rhombohedral CoPd5 (R32, No. 155), Cu-for-Co substitution, 1/4 substitution | HISS | density of states within about 0.4 eV of the Fermi level: 0.451 states/eV per atom | spin polarisation near the Fermi level: -53.64 % | net spin moment of the cell: 12.97 μB | largest spin moment on one atom: 2.699 μB